Task: estimate the r2SCAN+rVV10 result for an isolated slab with 8 metal-atom layers built from bulk ferroelectric Pca21 ZrO2 in the (110) orientation (polar c axis, coverage of 1 NH3 per 37 Å² on each face) (remark: not checked against measurements).
Answer: normalised mid-film polar displacement δ/δ_bulk along the bulk displacement direction 91 %, magnitude of the in-plane cation off-centering relative to the anions at the slab center 0.264 Å and absolute value of the out-of-plane polar displacement u_OOP (cations relative to anions, slab centre) 0.000 Å